DFT results

We ran ωB97M-V/SMD//B3LYP-D4 on the third transition state in the aqueous oxidation of the In-P bond of In(OH)2(H2O)-PH2 (a cluster model of InP) by H2O2 (4 further explicit waters, etchant at 1 mol/L, multistep oxidation; at this point: In-P breaks) and found that its In-P Wiberg bond order (bond to the leaving group) is 0.16, its intrinsic atomic orbital charge on the central In is 1.53 e and its intrinsic atomic orbital charge on the leaving P is 0.58 e. When the fifth transition state in the aqueous cleavage of the In-P bond of In(OH)2(H2O)-PH2 (a cluster model of InP) by acetic acid (3 further explicit waters, etchant at 1 mol/L, a path on which the metal first binds the new group; at this point: In-P breaks) is calculated with ωB97M-V/SMD//B3LYP-D4, the In-P Wiberg bond order (bond to the leaving group) is 0.09, the intrinsic atomic orbital charge on the central In is 1.56 e and the intrinsic atomic orbital charge on the leaving P is 0.07 e. We ran ωB97M-V/SMD//B3LYP-D4 on the intermediate for In-P bond breaking in In(OH)2(H2O)-PH2, a molecular cluster model of InP, under acid hydrolysis by H3O⁺ in water (no further explicit waters, etchant at 1 mol/L, hydrolysis; at this point: with the bond whole and no new group other than water on the metal) and found that its In-P Wiberg bond order (bond to the leaving group) is 0.57, its intrinsic atomic orbital charge on the central In is 1.52 e and its intrinsic atomic orbital charge on the leaving P is 0.23 e.